Calculated properties

L10 FePd, 5 GPa | DFT (PBEsol) | cell volume per atom 12.8 Å³/atom
wurtzite Si0.5Ge0.5 (P6_3mc) | DFT (PBE) | total-energy difference E − E_Pmma 25.77 meV/atom
MgTe (F-43m) | DFT (PBE) | Poisson's ratio (Hill) 0.337 | isotropic aggregate VP 3.723 km/s | vt (polycrystal) 1.847 km/s | Debye temperature from elastic constants 189.7 K
ordered Ge0.75Si0.25 (P3m1), +2.4% strain applied along the [11-20] axis | DFT (PBEsol) | energy relative to the unstrained structure 4.913 meV/atom | longitudinal stress in uniaxial tension (+) or compression (−) 3.048 GPa